optB88-vdW//rev-vdW-DF2 gives the BH3 + Cl → BH2 + HCl reaction with all species adsorbed on Ru(0001) (remark: not checked against measurements) a reaction energy at infinite separation of the adsorbed species of 2.03 eV.
rev-vdW-DF2 gives the reaction cyclo[C(CCH)CHCHCHCHCH]* → cyclo[C(CCH)CCHCHCHCH]* + H* on Mo(110) precovered with 10.7 O per nm² (cell cross-section 1.12 nm^2) (remark: not checked against measurements; the layer rearranges into a higher form than its reference, and a lower one may exist; the layer rearranges into a lower form than its reference; the layer has a lower arrangement that the search missed) a reaction energy at infinite separation of the adsorbed species of 0.32 eV.
rev-vdW-DF2 predicts that HF* + * → F* + H* on Si-terminated TaSi2(10-12), with * a surface site (remark: not checked against measurements) has a reaction energy at infinite separation of the adsorbed species of -1.34 eV.
r²SCAN+rVV10 predicts that the reaction BuNH2 → C4H10N* + H* (by C-H scission; BuNH2 = butylamine) on bare Cu(111) (0.88 nm² cell) (remark: not checked against measurements; the product is barely a minimum) has a reaction energy with the products still adsorbed, referenced to the separated reactants of 0.07 eV.
rev-vdW-DF2//r²SCAN+rVV10 predicts that the reaction SiH2Cl* → SiHCl* + H* (decomposition of an adsorbed fragment; the group's H moves to a surface Ge atom that is bonded to its site, and its Si atom bonds to a surface Ge atom that is bonded to its site) at neighbouring atoms of two dimers in one row (Ge-SiH2Cl and Ge-Cl) on otherwise unpassivated Ge(001)-(2×1) (periodic surface cell, 2.56 nm²) (remark: not checked against measurements) has a ΔE to the best-site product found of -0.02 eV.
HSE06-D3(BJ)//r²SCAN+rVV10 predicts that the reaction O-H* + O-InMe2* → (O)2InMe* + CH4 (later ligand exchange; following O-H* + InMe3 → O-InMe2* + CH4; the grafted In is bonded to one O and one OH of the surface) on hydroxylated bixbyite In2O3(111), with 3.4 bridging OH per nm² (1.78 nm² cell) (remark: not checked against measurements) has a reaction energy to the separated products of 1.03 eV, a reaction energy to separated products at the most favorable site found of 0.87 eV, an energy change of reaction up to the adsorbed products of 0.82 eV and an E_des of the gaseous product of 0.22 eV.
RPBE//rev-vdW-DF2 gives the reaction NH2NH* → NH2* + NH* on Rh(211) (remark: not checked against measurements) a reaction energy at infinite separation of the adsorbed species of -1.56 eV.
r²SCAN+rVV10//rev-vdW-DF2 gives the reaction NbHCp2* → NbCp2* + H* on Si-terminated NbSi2(10-12) (remark: this method puts whole depositions too far uphill) a reaction energy at infinite separation of the adsorbed species of -0.23 eV.
rev-vdW-DF2//r²SCAN+rVV10 predicts that the reaction O-H* + Hf(NMe2)4 → O-Hf(NMe2)3* + HNMe2 (Hf(NMe2)4 = tetrakis(dimethylamido)hafnium) at a full inhibitor layer of (3-aminopropyl)triethoxysilane (bound by APTES + H* → SiC7H18NO2* + C2H6O; 1.4 per nm²) on a-SiO2 with an OH site density of 4.1 sites/nm² (simulation cell cross-section 1.45 nm²) (remark: not checked against measurements; one patch of a glass that a learned potential made; the slab has a lower form) has a reaction energy with the products still adsorbed, referenced to the separated reactants of -0.25 eV and an energy of the separated products relative to the separated reactants of -0.66 eV.
r²SCAN+rVV10//rev-vdW-DF2 gives Si2H6* + Cl* → SiH3SiH2* + HCl* on the Si-terminated IrSi(011) surface (b < a < c) (remark: not checked against measurements; an adsorbate has partly split) a reaction energy at infinite separation of the adsorbed species of -0.83 eV.
RPBE//rev-vdW-DF2 gives the reaction CCHCHCHCCHC* → CCHCHCHC* + CHC* on Ir(111) (remark: not checked against measurements) a reaction energy at infinite separation of the adsorbed species of 0.14 eV.
optB88-vdW//r²SCAN+rVV10 gives the reaction O-H* + PH2(tBu) → O-PH(tBu)* + H2 (PH2(tBu) = (tert-butyl)phosphine) on a-HfO2 with an OH site density of 6.7 sites/nm² (simulation cell cross-section 1.19 nm²) (remark: not checked against measurements; one patch of a glass that a learned potential made) an annealed-surface reaction energy, separated reactants to separated products of -0.64 eV.
optB88-vdW//r²SCAN+rVV10 gives the reaction CHO2* + H* → H2 + CO2* at a full inhibitor layer of HCOOH (bound by HCOOH + OH* → CHO2* + H2O; 4.5 per nm²) on a-Al2O3 with an OH site density of 7.2 sites/nm² (simulation cell cross-section 1.11 nm²) (remark: r2SCAN+rVV10 missed its lab check on layers' densities and losses; a product that is written as adsorbed lies loose; one patch of a glass that a learned potential made; other bonds change too; the gaseous product is hardly bound there; the initial surface has a lower form; the slab has a lower form) a reaction energy before product desorption of 0.81 eV.
optB88-vdW//rev-vdW-DF2 gives the reaction COH* → OH* + C* on Si-terminated hexagonal MoSi2(10-11) (remark: not checked against measurements) a reaction energy at infinite separation of the adsorbed species of -1.48 eV.
HSE06-D3(BJ)//r²SCAN+rVV10 gives the reaction [C5H7O2]* + Ru(tmm)(CO)3 → [C5H7O2]Ru(tmm)(CO)2* + CO (Ru(tmm)(CO)3 = tricarbonyl(trimethylenemethane)ruthenium) at a full inhibitor layer of acetylacetone (enol) (bound by Hacac + NH2* → C5H7O2* + NH3; 3.4 per nm²) on a-Si3N4 slab terminated by NH2 (4.3 nm⁻²) and NH (4.3 nm⁻²) (simulation cell cross-section 1.16 nm²) (remark: not checked against measurements; its edge-sharing tetrahedra may be unusually reactive; one patch of a glass that a learned potential made; the slab has a lower form) a reaction energy with the products still adsorbed, referenced to the separated reactants of 0.63 eV and an energy of the separated products relative to the separated reactants of 0.78 eV.
rev-vdW-DF2 predicts that SiHF* decomposition to SiF* + H* on the Si termination of C49-TiSi2(021) in the a < c < b cell setting (remark: not checked against measurements) has a reaction energy at infinite separation of the adsorbed species of -0.49 eV.
rev-vdW-DF2//r²SCAN+rVV10 gives the etch step *CoBr + *Br → CoBr2(g) (the Co is an adatom, and takes Br from the terrace) on Co(0001) + 1.2 Br nm⁻² (terrace) (0.84 nm^2 surface supercell) (remark: not checked against measurements) a ΔE to the adsorbed final state, prior to desorption of 0.05 eV.
r²SCAN+rVV10//rev-vdW-DF2 gives the formation of surface-bound cyclopentadienyl and SiCl3 from adsorbed cyclo[CH(SiCl3)CHCHCHCH] on the Ni termination of δ-Ni2Si(100) (lattice constants b < a < c) (remark: not checked against measurements) a reaction energy at infinite separation of the adsorbed species of -0.73 eV.
r²SCAN+rVV10 predicts that the reaction SiMe3(NMe2) → C5H14NSi* + H* (by C-H scission; SiMe3(NMe2) = (dimethylamino)trimethylsilane) on W (110), bare (simulation cell cross-section 1.13 nm²) (remark: not checked against measurements) has a ΔE_rxn (separated reactants → adsorbed products, surface annealed) of -2.61 eV.
RPBE//rev-vdW-DF2 predicts that SiF(ads) + H(ads) → HF(ads) + Si(ads) on Si-terminated NiSi2(111) (remark: not checked against measurements) has a reaction energy at infinite separation of the adsorbed species of 0.83 eV.
rev-vdW-DF2 gives (CH3)3CNH2_ads → (CH3)3CNH_ads + H_ads on silicon-terminated tetragonal WSi2(112) (remark: not checked against measurements) a reaction energy at infinite separation of the adsorbed species of -0.44 eV.
r²SCAN+rVV10//rev-vdW-DF2 predicts that CHCHCH* → C2H2* + CH* on Si-terminated CoSi2(111) (remark: not checked against measurements) has a reaction energy at infinite separation of the adsorbed species of 0.56 eV.
rev-vdW-DF2 gives the decomposition of adsorbed Al(CH3CH(CH2)CH3)I to adsorbed AlI and CH3CH(CH2)CH3 on the aluminum-terminated (110) surface of γ-TiAl (remark: this method puts whole depositions too far uphill) a reaction energy at infinite separation of the adsorbed species of 0.36 eV.